First-principles data

| crystal | system | theory | remark | result |
|---|---|---|---|---|
| dehydrated amorphous SiO2 with strained, exposed Si sites and 1.4 free OH/nm² | surface Si atom (bonded to 4 O, and to C of the adsorbate; 1.5 Å below the adsorbate-free surface's top heavy atom) beside intact adsorbed 1,3-dimethylimidazol-2-ylidene, areal coverage of 0.69 per square nanometer | r2SCAN ΔSCF on r2SCAN+rVV10 geometries | its lab check passed, but had no case like this; one small patch, and a learned potential made the glass; the surface is metastable, as it has a lower form | core-level Si 2p3/2 binding energy (from the vacuum level of the adsorbate-free surface, calibrated to one measured line) 108.68 eV; core-level Si 2p3/2 binding-energy shift (relative to the substrate's own line) -0.13 eV; initial-state part of the Si 2p3/2 shift (relative to the substrate's own line) 0.26 eV; final-state (screening) part of the Si 2p3/2 shift (relative to the substrate's own line) -0.39 eV |
| bare CoSi2(111), ending in a Si-Co-Si trilayer | surface Si atom (bonded to 3 Co and Si, and to N of the adsorbate; 0.1 Å above the adsorbate-free surface's top heavy atom) beside intact adsorbed N2O, coverage 0.91 per nm² | PBEsol ΔSCF on r2SCAN+rVV10 geometries | its lab check passed, but had no case like this; at best metastable, as a reacted form is lower | core-level Si 2p3/2 binding energy (from the Fermi level, calibrated to one measured line) 99.69 eV; core-level Si 2p3/2 binding-energy shift (relative to the substrate's own line) 0.11 eV |
| bare Si(100) p(2×2) surface with tilted dimers | Si atom (bonded to O and 3 C) of intact adsorbed SiMe3(OH), areal coverage of 0.85 per square nanometer | PBEsol ΔSCF on r2SCAN+rVV10 geometries | its lab check passed, but had no case like this; at best metastable, as a reacted form is lower | core-level Si 2p3/2 binding energy (from the vacuum level of the adsorbate-free surface, calibrated to one measured line) 106.95 eV; core-level Si 2p3/2 binding-energy shift (relative to the substrate's own line) 2.61 eV |
| bare, unpassivated NiSi(010) (space group No. 62, Pnma setting, b shortest) | Si atom (in Cl4Si2; bonded to 2 Cl and Si, and to Si of the surface) of reacted Si2Cl6 (split into Cl4Si2 (on Ni and Si) and 2 × Cl (on Si)), areal coverage of 0.89 per square nanometer | RPBE ΔSCF on r2SCAN+rVV10 geometries | its lab check passed, but had no case like this; the thin slab distorts; the surface is metastable, as it has a lower form; other products may be lower | core-level Si 2p3/2 binding energy (from the Fermi level, calibrated to one measured line) 100.88 eV; core-level Si 2p3/2 binding-energy shift (relative to the substrate's own line) 1.20 eV |
| bare, unpassivated (001) surface of the C54 polymorph of TiSi2 | Si atom (in H7NSi3; bonded to 3 H and N, and to Ti of the surface) of reacted trisilylamine (split into H8NSi3 (on Si and Ti) and H (on Si and Ti)), areal coverage of 0.64 per square nanometer | PBEsol ΔSCF on r2SCAN+rVV10 geometries | its lab check passed, but had no case like this; the thin slab distorts; the surface is metastable, as it has a lower form; other products may be lower | core-level Si 2p3/2 binding energy (from the Fermi level, calibrated to one measured line) 101.21 eV; core-level Si 2p3/2 binding-energy shift (relative to the substrate's own line) 2.06 eV |